Calculated properties

rev-vdW-DF2 run on S2Ta, 2D sheet, parallel-stacked bilayer, S on top of S finished: work function φ = 5.29 eV
rev-vdW-DF2 run on C, 2D sheet, parallel-stacked bilayer, C on top of C finished: work function φ = 4.41 eV